Simulation summary

NaLiTiF6 (P312) by HSE06 -> calculated minimum direct band gap 6.974 eV
Pb6S2SeTe3 (Pmmm) by PBEsol (remark: doubtful: the gap is so narrow that the bands may be crossed or inverted) -> calculated minimum direct band gap 0.142 eV
InAl4Sb2As3 (I-4m2) by r2SCAN+SOC -> calculated minimum direct band gap 0.941 eV
Sc2VAsO8 (I-4) by TASK -> calculated minimum direct band gap 3.292 eV